Computed values

TiPt4Cu (space group F-43m), on the lattice of TiCo4Cu | DFT-HSE06 | theoretical bandgap 0.00 eV